Calculated properties

Task: estimate the r2SCAN+U shifted to the HSE06 gap result for trigonal AmF6LiNi (P-31c, trigonal).
Answer: direct absorption edge (α = 1 μm⁻¹) 3.69 eV, theoretical E_onset − Eg 0.04 eV, direct absorption edge (α = 10 μm⁻¹) 6.04 eV, direct-transition absorption coefficient α(589 nm) 0.00 per μm and maximum theoretical PV efficiency for a 0.5-micrometer-thick absorber (direct absorption only) 0.4 %

Q: What does r2SCAN shifted to the HSE06 gap give for orthorhombic Ba2N8Si5 (Pmn2_1, orthorhombic)?
A: The direct absorption edge (α = 1 μm⁻¹) is 4.49 eV, the theoretical E_onset − Eg is 0.37 eV, the direct absorption edge (α = 10 μm⁻¹) is 5.20 eV, the direct-transition absorption coefficient α(589 nm) is 0.00 per μm and the maximum theoretical PV efficiency for a 0.5-micrometer-thick absorber (direct absorption only) is 0.0 %.

Task: estimate the r2SCAN+rVV10 shifted to the HSE06 gap result for monoclinic HoNa3Pm2Se6 (C2/m, monoclinic) (remark: 4f levels left out).
Answer: direct absorption edge (α = 1 μm⁻¹) 3.40 eV, theoretical E_onset − Eg 0.85 eV, direct absorption edge (α = 10 μm⁻¹) 3.48 eV, direct-transition absorption coefficient α(589 nm) 0.00 per μm and maximum theoretical PV efficiency for a 0.5-micrometer-thick absorber (direct absorption only) 1.4 %

Task: estimate the r2SCAN+rVV10 shifted to the HSE06 gap result for monoclinic C15H15BF4N2 (P2_1, monoclinic).
Answer: direct absorption edge (α = 1 μm⁻¹) 3.88 eV, theoretical E_onset − Eg 0.17 eV, direct absorption edge (α = 10 μm⁻¹) 3.90 eV, direct-transition absorption coefficient α(589 nm) 0.00 per μm and maximum theoretical PV efficiency for a 0.5-micrometer-thick absorber (direct absorption only) 0.1 %

Task: estimate the r2SCAN+rVV10 shifted to the HSE06 gap result for C10H16B2N2O2 (C2/c).
Answer: direct absorption edge (α = 1 μm⁻¹) 4.54 eV, theoretical E_onset − Eg 0.05 eV, direct absorption edge (α = 10 μm⁻¹) 4.77 eV, direct-transition absorption coefficient α(589 nm) 0.00 per μm and maximum theoretical PV efficiency for a 0.5-micrometer-thick absorber (direct absorption only) 0.0 %

Q: What does r2SCAN shifted to the HSE06 gap give for trigonal AmBO5Si (P3_1, trigonal)?
A: The direct absorption edge (α = 1 μm⁻¹) is 3.45 eV, the theoretical E_onset − Eg is 0.02 eV, the direct absorption edge (α = 10 μm⁻¹) is 3.51 eV, the direct-transition absorption coefficient α(589 nm) is 0.00 per μm and the maximum theoretical PV efficiency for a 0.5-micrometer-thick absorber (direct absorption only) is 1.4 %.

Q: What does r2SCAN shifted to the HSE06 gap give for triclinic BiCaO5P (P-1, triclinic)?
A: The direct absorption edge (α = 1 μm⁻¹) is 4.95 eV, the theoretical E_onset − Eg is 0.16 eV, the direct absorption edge (α = 10 μm⁻¹) is 5.38 eV, the direct-transition absorption coefficient α(589 nm) is 0.00 per μm and the maximum theoretical PV efficiency for a 0.5-micrometer-thick absorber (direct absorption only) is 0.0 %.

Task: estimate the r2SCAN shifted to the HSE06 gap result for monoclinic BiP2S7Tl (P2_1/c, monoclinic).
Answer: direct absorption edge (α = 1 μm⁻¹) 3.18 eV, theoretical E_onset − Eg 0.16 eV, direct absorption edge (α = 10 μm⁻¹) 3.39 eV, direct-transition absorption coefficient α(589 nm) 0.00 per μm and maximum theoretical PV efficiency for a 0.5-micrometer-thick absorber (direct absorption only) 2.8 %

Q: What does r2SCAN+U+rVV10 shifted to the HSE06 gap give for trigonal Cl6CrSrTl (P-31c, trigonal)?
A: The direct absorption edge (α = 1 μm⁻¹) is 3.22 eV, the theoretical E_onset − Eg is 0.14 eV, the direct absorption edge (α = 10 μm⁻¹) is 3.45 eV, the direct-transition absorption coefficient α(589 nm) is 0.00 per μm and the maximum theoretical PV efficiency for a 0.5-micrometer-thick absorber (direct absorption only) is 2.7 %.

Q: What does r2SCAN+U shifted to the HSE06 gap give for InCrMo2O8 (P-3m1)?
A: The direct absorption edge (α = 1 μm⁻¹) is 3.59 eV, the theoretical E_onset − Eg is 0.12 eV, the direct absorption edge (α = 10 μm⁻¹) is 4.07 eV, the direct-transition absorption coefficient α(589 nm) is 0.00 per μm and the maximum theoretical PV efficiency for a 0.5-micrometer-thick absorber (direct absorption only) is 0.9 %.

Task: estimate the r2SCAN+U shifted to the HSE06 gap result for monoclinic H2NaO8P2V (C2/c, monoclinic).
Answer: direct absorption edge (α = 1 μm⁻¹) 3.68 eV, theoretical E_onset − Eg 0.30 eV, direct absorption edge (α = 10 μm⁻¹) 5.41 eV, direct-transition absorption coefficient α(589 nm) 0.00 per μm and maximum theoretical PV efficiency for a 0.5-micrometer-thick absorber (direct absorption only) 0.2 %

Task: estimate the r2SCAN+U+rVV10 shifted to the HSE06 gap result for triclinic Cl8CrGe2Na (P-1, triclinic).
Answer: direct absorption edge (α = 1 μm⁻¹) 3.00 eV, theoretical E_onset − Eg 0.00 eV, direct absorption edge (α = 10 μm⁻¹) 3.13 eV, direct-transition absorption coefficient α(589 nm) 0.00 per μm and maximum theoretical PV efficiency for a 0.5-micrometer-thick absorber (direct absorption only) 4.6 %

Task: estimate the r2SCAN shifted to the HSE06 gap result for calcite-type SrCO3 (R-3c).
Answer: direct absorption edge (α = 1 μm⁻¹) 7.22 eV, theoretical E_onset − Eg 0.66 eV, direct absorption edge (α = 10 μm⁻¹) 8.26 eV, direct-transition absorption coefficient α(589 nm) 0.00 per μm and maximum theoretical PV efficiency for a 0.5-micrometer-thick absorber (direct absorption only) 0.0 %

Q: What does r2SCAN+rVV10 shifted to the HSE06 gap give for monoclinic C9H19O4PSi (P2_1, monoclinic)?
A: The direct absorption edge (α = 1 μm⁻¹) is 6.22 eV, the theoretical E_onset − Eg is 0.08 eV, the direct absorption edge (α = 10 μm⁻¹) is 6.57 eV, the direct-transition absorption coefficient α(589 nm) is 0.00 per μm and the maximum theoretical PV efficiency for a 0.5-micrometer-thick absorber (direct absorption only) is 0.0 %.

Q: What does r2SCAN shifted to the HSE06 gap give for tetragonal F2Fe2OSe2Sr2 (I4/mmm, tetragonal)?
A: The direct absorption edge (α = 1 μm⁻¹) is 3.30 eV, the theoretical E_onset − Eg is 0.28 eV, the direct absorption edge (α = 10 μm⁻¹) is 3.37 eV, the direct-transition absorption coefficient α(589 nm) is 0.00 per μm and the maximum theoretical PV efficiency for a 0.5-micrometer-thick absorber (direct absorption only) is 2.0 %.

Q: What does r2SCAN shifted to the HSE06 gap give for Bi6TiO8(PO4)2 (C2)?
A: The direct absorption edge (α = 1 μm⁻¹) is 4.44 eV, the theoretical E_onset − Eg is 0.39 eV, the direct absorption edge (α = 10 μm⁻¹) is 4.75 eV, the direct-transition absorption coefficient α(589 nm) is 0.00 per μm and the maximum theoretical PV efficiency for a 0.5-micrometer-thick absorber (direct absorption only) is 0.0 %.

Q: What does r2SCAN shifted to the HSE06 gap give for Li3Mg2F7 (Cmc21)?
A: The direct absorption edge (α = 1 μm⁻¹) is 10.00 eV, the theoretical E_onset − Eg is 0.06 eV, the direct absorption edge (α = 10 μm⁻¹) is 10.39 eV, the direct-transition absorption coefficient α(589 nm) is 0.00 per μm and the maximum theoretical PV efficiency for a 0.5-micrometer-thick absorber (direct absorption only) is 0.0 %.

Task: estimate the r2SCAN+rVV10 shifted to the HSE06 gap result for trigonal GdRb2S4Tb (P-3m1, trigonal) (remark: 4f levels left out).
Answer: direct absorption edge (α = 1 μm⁻¹) 3.70 eV, theoretical E_onset − Eg 0.45 eV, direct absorption edge (α = 10 μm⁻¹) 3.86 eV, direct-transition absorption coefficient α(589 nm) 0.00 per μm and maximum theoretical PV efficiency for a 0.5-micrometer-thick absorber (direct absorption only) 0.9 %

Task: estimate the r2SCAN+rVV10 shifted to the HSE06 gap result for rhombohedral Br6LiNa2Sc (R3, rhombohedral).
Answer: direct absorption edge (α = 1 μm⁻¹) 4.66 eV, theoretical E_onset − Eg 0.08 eV, direct absorption edge (α = 10 μm⁻¹) 4.75 eV, direct-transition absorption coefficient α(589 nm) 0.00 per μm and maximum theoretical PV efficiency for a 0.5-micrometer-thick absorber (direct absorption only) 0.0 %

Task: estimate the r2SCAN shifted to the HSE06 gap result for CaYO2Cl (C2/m).
Answer: direct absorption edge (α = 1 μm⁻¹) 5.67 eV, theoretical E_onset − Eg 0.15 eV, direct absorption edge (α = 10 μm⁻¹) 6.70 eV, direct-transition absorption coefficient α(589 nm) 0.00 per μm and maximum theoretical PV efficiency for a 0.5-micrometer-thick absorber (direct absorption only) 0.0 %

Task: estimate the r2SCAN+rVV10 shifted to the HSE06 gap result for rhombohedral AgCs3Se2 (R-3c, rhombohedral).
Answer: direct absorption edge (α = 1 μm⁻¹) 3.47 eV, theoretical E_onset − Eg 0.68 eV, direct absorption edge (α = 10 μm⁻¹) 3.88 eV, direct-transition absorption coefficient α(589 nm) 0.00 per μm and maximum theoretical PV efficiency for a 0.5-micrometer-thick absorber (direct absorption only) 1.5 %

Task: estimate the r2SCAN+rVV10 shifted to the HSE06 gap result for monoclinic F8H2PbSi (C2/m, monoclinic).
Answer: direct absorption edge (α = 1 μm⁻¹) 6.57 eV, theoretical E_onset − Eg 0.18 eV, direct absorption edge (α = 10 μm⁻¹) 6.99 eV, direct-transition absorption coefficient α(589 nm) 0.00 per μm and maximum theoretical PV efficiency for a 0.5-micrometer-thick absorber (direct absorption only) 0.0 %

Q: What does r2SCAN shifted to the HSE06 gap give for monoclinic Li2O6PaTa (P2_1/c, monoclinic)?
A: The direct absorption edge (α = 1 μm⁻¹) is 5.15 eV, the theoretical E_onset − Eg is 0.27 eV, the direct absorption edge (α = 10 μm⁻¹) is 5.55 eV, the direct-transition absorption coefficient α(589 nm) is 0.00 per μm and the maximum theoretical PV efficiency for a 0.5-micrometer-thick absorber (direct absorption only) is 0.0 %.

Task: estimate the r2SCAN shifted to the HSE06 gap + SOC result for orthorhombic BiF5Sr (Pbcm, orthorhombic).
Answer: direct absorption edge (α = 1 μm⁻¹) 6.30 eV, theoretical E_onset − Eg 0.03 eV, direct absorption edge (α = 10 μm⁻¹) 6.43 eV, direct-transition absorption coefficient α(589 nm) 0.00 per μm and maximum theoretical PV efficiency for a 0.5-micrometer-thick absorber (direct absorption only) 0.0 %

Q: What does r2SCAN+rVV10 shifted to the HSE06 gap give for C9H10N2 (P21)?
A: The direct absorption edge (α = 1 μm⁻¹) is 5.13 eV, the theoretical E_onset − Eg is 0.17 eV, the direct absorption edge (α = 10 μm⁻¹) is 5.39 eV, the direct-transition absorption coefficient α(589 nm) is 0.00 per μm and the maximum theoretical PV efficiency for a 0.5-micrometer-thick absorber (direct absorption only) is 0.0 %.

Q: What does r2SCAN shifted to the HSE06 gap give for Rb3KAs2O5 (Cm)?
A: The direct absorption edge (α = 1 μm⁻¹) is 4.66 eV, the theoretical E_onset − Eg is 0.02 eV, the direct absorption edge (α = 10 μm⁻¹) is 4.73 eV, the direct-transition absorption coefficient α(589 nm) is 0.00 per μm and the maximum theoretical PV efficiency for a 0.5-micrometer-thick absorber (direct absorption only) is 0.0 %.

Q: What does r2SCAN shifted to the HSE06 gap give for rhombohedral F6MgPd (R-3, rhombohedral)?
A: The direct absorption edge (α = 1 μm⁻¹) is 4.31 eV, the theoretical E_onset − Eg is 0.09 eV, the direct absorption edge (α = 10 μm⁻¹) is 4.52 eV, the direct-transition absorption coefficient α(589 nm) is 0.00 per μm and the maximum theoretical PV efficiency for a 0.5-micrometer-thick absorber (direct absorption only) is 0.0 %.

Q: What does r2SCAN+rVV10 shifted to the HSE06 gap give for trigonal Br6CaKNp (P-31c, trigonal)?
A: The direct absorption edge (α = 1 μm⁻¹) is 4.80 eV, the theoretical E_onset − Eg is 0.95 eV, the direct absorption edge (α = 10 μm⁻¹) is 5.13 eV, the direct-transition absorption coefficient α(589 nm) is 0.00 per μm and the maximum theoretical PV efficiency for a 0.5-micrometer-thick absorber (direct absorption only) is 0.0 %.

Q: What does r2SCAN+U+rVV10 shifted to the HSE06 gap give for (NH4)2Mn(SO4)F3 (P21/c)?
A: The direct absorption edge (α = 1 μm⁻¹) is 4.85 eV, the theoretical E_onset − Eg is 1.00 eV, the direct absorption edge (α = 10 μm⁻¹) is 5.00 eV, the direct-transition absorption coefficient α(589 nm) is 0.00 per μm and the maximum theoretical PV efficiency for a 0.5-micrometer-thick absorber (direct absorption only) is 0.0 %.

Q: What does r2SCAN+rVV10 shifted to the HSE06 gap give for triclinic C12H30N2O14 (P-1, triclinic)?
A: The direct absorption edge (α = 1 μm⁻¹) is 5.07 eV, the theoretical E_onset − Eg is 0.00 eV, the direct absorption edge (α = 10 μm⁻¹) is 6.75 eV, the direct-transition absorption coefficient α(589 nm) is 0.00 per μm and the maximum theoretical PV efficiency for a 0.5-micrometer-thick absorber (direct absorption only) is 0.0 %.

Q: What does r2SCAN shifted to the HSE06 gap give for orthorhombic O6RbSV (P2_12_12_1, orthorhombic)?
A: The direct absorption edge (α = 1 μm⁻¹) is 3.18 eV, the theoretical E_onset − Eg is 0.03 eV, the direct absorption edge (α = 10 μm⁻¹) is 3.64 eV, the direct-transition absorption coefficient α(589 nm) is 0.00 per μm and the maximum theoretical PV efficiency for a 0.5-micrometer-thick absorber (direct absorption only) is 2.7 %.

Q: What does r2SCAN+U shifted to the HSE06 gap give for triclinic CaNiO8P2Sr (P-1, triclinic)?
A: The direct absorption edge (α = 1 μm⁻¹) is 5.21 eV, the theoretical E_onset − Eg is 0.24 eV, the direct absorption edge (α = 10 μm⁻¹) is 6.07 eV, the direct-transition absorption coefficient α(589 nm) is 0.00 per μm and the maximum theoretical PV efficiency for a 0.5-micrometer-thick absorber (direct absorption only) is 0.0 %.